We ran r²SCAN ΔSCF on r²SCAN+rVV10 geometries on a surface Ti atom (bonded to 5 O, and to Cl of the adsorbate; 1.0 Å below the adsorbate-free surface's top heavy atom) beside reacted SiMe3Cl (split into C3H9Si (on O) and Cl (on Ti)) on clean rutile-TiO2(110) slab (adsorbed at a surface density of 0.87 × 10¹⁴ per cm²) (remark: its lab check passed, but had no case like this; its calibration, in a metal, may not carry over; other products may be lower; less sure, as electrons probably drifted into a level that the hole pulls down; less sure for a transition metal in a compound) and found that its Ti 2p3/2 BE (vs. E_vac of the adsorbate-free surface, one-point calibration to experiment) is 463.95 eV. We ran RPBE ΔSCF on r²SCAN+rVV10 geometries on a surface Ti atom (bonded to 5 N, and to Cl of the adsorbate; 0.1 Å above the adsorbate-free surface's top heavy atom) beside the adsorbed product of the step TaCl5 → TaCl4* + Cl* on bare, unpassivated (100) TiN (adsorbed at a surface density of 0.86 × 10¹⁴ per cm²) (remark: its lab check passed, but had no case like this; its calibration, in a metal, may not carry over; the product may have lower forms) and found that its EB(Ti 2p3/2) (EF = 0, calibrated to one experimental line) is 455.21 eV. We ran RPBE ΔSCF on r²SCAN+rVV10 geometries on a surface Ti atom (bonded to 8 Si, and to F of the adsorbate; level with the adsorbate-free surface's top heavy atom) beside intact adsorbed SiF2 on clean (001)-oriented C54 TiSi2 surface (adsorbed at a surface density of 0.64 × 10¹⁴ per cm²) (remark: its lab check passed, but had no case like this; the thin slab distorts; the surface is metastable, as it has a lower form; its calibration, in a metal, may not carry over; a bond of the surface opens) and found that its EB(Ti 2p3/2) (EF = 0, calibrated to one experimental line) is 454.02 eV.